DFT results

Br/Si(001)-(2×1), neutral Ge atom on Si's site, 2.36 nm² cell | ωB97M-V//r²SCAN+rVV10 (remark: r2SCAN+rVV10 missed its lab check) | energy change on moving the atom from the ninth to the sixth layer: 0.00 eV